Formula & Space group & System & Method & Remark & Result \\
\hline
WMoAl10 & P312 & - & LAK & - & density of states within about 0.4 eV of the Fermi level 0.175 states/eV per atom \\
Fe₂SrO₃ & Cmmm & (100) facet, d_slab = 3.8 Å & revPBE & - & work function 2.78 eV \\
Cu₂Pt & P2₁/m & (001) facet, d_slab = 12.8 Å & WC & - & density of states within about 0.2 eV of the Fermi level 0.461 states/eV per atom \\
InN & F4̄3m & (110) facet, d_slab = 10.6 Å & r²SCAN & - & surface energy 1.53 J/m² \\
ScTaC2 & R-3m & (11-20) surface, 7.9 Å film & GGA-PBEsol & - & mean distance to the nearest neighbour 2.155 Å; distance between the film's outermost nuclei 6.333 Å; shortest distance between two atoms 2.058 Å \\
Cd₃SeTe₂ & Imm2 & (010) facet, d_slab = 13.5 Å & HSE06@PBE & - & calculated smallest direct gap 1.734 eV \\
VTa₂Si₆ & C222 & - & GGA-PBE & - & energy of formation -0.46 eV per atom \\
SnNi₃ & P6₃/mmc & (0001) facet, d_slab = 8.4 Å & GGA-PBE & doubtful & density of states within about 0.2 eV of the Fermi level 0.921 states/eV per atom \\
1T-TiSe2 & P-3m1 & - & PBE+D3(BJ) & - & density of states within about 0.2 eV of the Fermi level 0.312 states/eV per atom; mean Fermi velocity 4.195 10⁵ m/s \\
ordered Ga₀.₂Al₀.₈P & I4̄ & (100) facet, d_slab = 8.7 Å & GGA-PBEsol & - & calculated band gap 0.68 eV \\
Pt₃S₂Se₄ & P3m1 & V_S[0] (site 1 of 2), relative to the pure elements, supercell of 36 atoms & optB88-vdW & doubtful: it includes the strain energy of another functional's geometry & defect formation energy 1.91 eV \\
TaCrC2 & P-6m2 & (11-20) surface, 5.4 Å film & GGA-PBE & doubtful & work function 4.07 eV \\
GeSi₂N₄ & Pm & Se_N (site 6 of 8), on 1 of 16 sublattice sites & revPBE+D3(BJ) & - & net spin moment of the cell 1 μB; largest spin moment on one atom 0.079 μB \\
Sn₂GeSe₆ & P3̄1m & sheet, 2 layers thick & HSE06@PBE & - & electron affinity 5.30 eV \\
GaIn₃Al₂Se₆ & - & sheet & GGA-PBEsol & - & energy of formation -0.56 eV per atom \\
ordered AlS₀.₅Se₀.₅ & P6̄m2 & - & r2SCAN+D4 & - & bulk modulus 31 GPa \\
ordered InP₀.₅Sb₀.₅ & R3̄m & (112̄0) facet, d_slab = 6.0 Å & GGA-PBE & - & density of states within about 0.2 eV of the Fermi level 0.674 states/eV per atom \\
beta-InSe & P6₃/mmc & sheet, 2 layers thick & r2SCAN+D3(BJ) & - & mean electron mass 0.17 electron masses \\
spinel In₂ZnO₄ & Fd3̄m & - & SevenNet-0 (machine-learned potential) & - & shear modulus (Hill average) 47.90 GPa; Young's modulus (Hill average) 128.5 GPa; elastic constant C11 184.3 GPa; elastic constant C12 110.7 GPa; elastic constant C44 57.10 GPa; Poisson's ratio (Hill average) 0.342 \\
ReSnS₄ & P6̄m2 & I_S (next to 3 Re), on 1 of 16 sublattice sites & PBE+D3(BJ) & - & substitution energy 1.19 eV \\
ordered Mg₀.₂₅Zn₀.₇₅O & Pm3̄m & V_O[0] (next to 2 Mg and 4 Zn), relative to the pure elements, supercell of 32 atoms & GGA-PBEsol & - & defect formation energy 4.80 eV \\
matlockite-type BaFCl & P4/nmm & (100) facet, d_slab = 6.6 Å & HSE06@PBE & - & calculated band gap 5.98 eV \\
Li2CrO3 & Cc & (010) surface, 12.7 Å film & LDA & - & net moment 0.33 μB per atom \\
α-PbF2 & Pnma & (010) surface, 7.7 Å film & LAK & doubtful: it includes the strain energy of another functional's geometry & surface energy 0.41 J/m² \\